Simulation summary

rhombohedral TlO [R-3m] | HSE06+D3 | magnetic moment per atom: 0.00 μB/atom